First-principles data

We ran DFT-r2SCAN on the random-alloy phase of Zn<sub>0.5</sub>Mg<sub>0.5</sub>SiAs<sub>2</sub> [I-42d] and found that its formation enthalpy is -0.34 eV/atom.

When an In_Cd center in Cu2CdGeSeS3 [Cm] is calculated with r2SCAN with HSE06 band edges, the charge-state transition level (1+/0) referenced to the VBM is 1.40 eV and the charge-state transition level (1+/0) under the CBM is 0.01 eV.

When a chromium dopant on a gallium site in cubic gallium(III) arsenide (at the chemical potential limit most favorable to the defect) is calculated with r2SCAN with HSE06 band edges, the formation energy for E<sub>F</sub> in the middle of the band gap is 1.31 eV.

When a chromium dopant on a bismuth site in Sr<sub>2</sub>Bi<sub>2</sub>O<sub>7</sub> [Imma] (Wyckoff position 4b at (0, 0, 0.5)) is calculated with r2SCAN with HSE06 band edges (remark: further charges may be stable), the charge-state transition level (1+/0) referenced to the VBM is 1.32 eV and the charge-state transition level (1+/0) under the CBM is 0.35 eV.

When the (101) surface of ScCu2Si2 [I4/mmm] (ending in half a plane of Sc over Cu) is calculated with DFT-r2SCAN, the electron work function is 3.55 eV.

When the BiSn<sub>3</sub>Se<sub>6</sub>(001) surface [P2<sub>1</sub>/m] (terminated by Se over Sn and, on the other side, terminated by SnSe over SnSe<sub>2</sub>) is calculated with r2SCAN+rVV10, the average surface energy of the two slab faces is 0.27 J m⁻² and the average isotropic surface stress (positive = tensile) is 0.4 N/m.

When the (001) facet of barium cuprate (BaCuO<sub>2</sub>) [Cmcm] (terminated by BaCuO<sub>2</sub> over BaCuO<sub>2</sub>, pattern: 1 of 2 that end so, from the bulk band edges) is calculated with DFT-HSE06, the EA is 1.06 eV.

We ran DFT-r2SCAN on an electron trapped by its own lattice distortion in α-quartz-type gallium orthoarsenate [P3<sub>1</sub>21] (remark: no self-trapped carrier was found) and found that its E<sub>ST</sub> is 0.00 eV.

We ran r2SCAN with HSE06 band edges on an oxygen monovacancy in Zn<sub>2</sub>OS [I-42d] (remark: further charges may be stable) and found that its charge-state transition level (2+/0) referenced to the VBM is 1.38 eV and its charge-state transition level (2+/0) under the CBM is 1.18 eV.

When the (101) surface of SrCdGe [Pnma] (ending in SrGe over Sr) is calculated with DFT-r2SCAN, the perpendicular relaxation of the outermost strontium atoms away from the slab's central plane is 0.08 angstrom and the perpendicular relaxation of the outermost germanium atoms away from the slab's central plane is -0.13 angstrom.

We ran r2SCAN+U on the (001) facet of chromous orthosilicate (Cr<sub>2</sub>SiO<sub>4</sub>) [Fddd] (terminated by 2 O over Cr<sub>2</sub>Si, from the bulk band edges) and found that its EA is 2.97 eV.

When the Gd<sub>3</sub>Y<sub>13</sub>O<sub>24</sub>(21-1) surface [C2] (terminated by 3 O over 3 O, 3 O, 3 O and GdY<sub>5</sub>, from the bulk band edges) is calculated with DFT-r2SCAN, the EA is 1.61 eV.